clean Pt(111), N atom (in N2; bonded to N) of reacted N2O (split into N2 (on Pt) and O (on Pt)), coverage 0.94 per nm²; r²SCAN+rVV10 (remark: other products may be lower); d(N–N) 1.10 Å; vertical offset Δz from the highest non-H atom of the pre-adsorption surface 3.2 Å
wurtzite GaN [P63mc], N-Fe pair (N(i)–Fe(Ga)), charge 0, Cs symmetry; PBEsol at r²SCAN's lattice; d(N–N) at the defect 1.327 Å
rhombohedral AlLaO3 [R-3c], N-N pair (NO–NO), charge 0, C1 symmetry; DFT (r2SCAN); d(N–N) at the defect 1.653 Å; net spin magnetic moment 0 μ_B